bare Si0.5Ge0.5(100), with buckled dimers (p(2×2)), F atom (bonded to Si of the surface) of reacted SiF4 (split into F3Si (on Ge) and F (on Si)), coverage 0.82 per nm² / r2SCAN+rVV10 (remark: one random arrangement of the alloy; other products may be lower) / d(F–Si_surf) 1.61 Å / height relative to the topmost heavy atom of the surface before adsorption 1.1 Å
β-Si3N4(0001) with 6.0 F and 6.0 NH per nm², surface F atom (bonded to Si, and to Ta of the adsorbate; level with the adsorbate-free surface's top heavy atom) beside intact adsorbed TaCl5, coverage 0.67 per nm² / r2SCAN+rVV10 / bond length d(F-Si) 1.64 Å / length of the F-Ta bond to the adsorbed species 2.39 Å